DFT results

- tetragonal LiSrBi intermetallic in P4/nmm, (100) surface plane, 7.2-Å-thick slab: DFT-HSE06 theoretical direct band gap 0.921 eV
- V2Ru2Ga in Cmcm, (110) surface, 11.9 Å film: r²SCAN+SOC electron work function 3.78 eV
- rock-salt NbC in Fm-3m, Y substituting for Nb, 1 in 27: DFT-PBEsol density of states N(E) averaged over approximately EF ± 0.4 eV 0.364 states/eV per atom
- orthorhombic TiTaMo₃ intermetallic in Fmm2, (110) surface plane, 10.4-Å-thick slab: CHGNet 0.3.0 (machine-learned potential) surface energy γ 2.11 J m⁻²
- HfPd2In in P4/mmm, (110) surface, 4.7 Å film: PET-MAD-S 1.6 (machine-learned potential) surface energy γ 1.20 J m⁻²
- Cu2ZrS3 in C2/m: DFT-r2SCAN cell volume per atom 18.8 A^3/atom
- tetragonal CaRh₂Ge₂ (calcium rhodium germanide) in P4/nmm, (100) surface plane, 6.3-Å-thick slab: DFT-HSE06 theoretical bandgap 0.00 eV
- Heusler LiNi₂Ge, Pt substituting for Ni, site fraction 1/16: BLYP (remark: doubtful: it includes the strain energy of another functional's geometry) substitution energy -0.34 eV
- monoclinic ZrTi₄Ir intermetallic in C2/m, (010) surface plane, 9.0-Å-thick slab: DFT-r2SCAN density of states N(E) averaged over approximately EF ± 0.2 eV 1.160 states/eV per atom
- orthorhombic neptunium triiodide (NpI₃) in Cmcm, two-dimensional structure, thickness of 2 layers: rVV10 electron affinity (EA) 4.57 eV
- orthorhombic InGaAlSb₃ (indium gallium aluminum antimonide) in Amm2, (010) surface plane, 8.7-Å-thick slab: DFT-HSE06 theoretical bandgap 0.00 eV
- monoclinic Al₈P₅BiAs₂ in Pm: LC-ωPBE theoretical bandgap 4.90 eV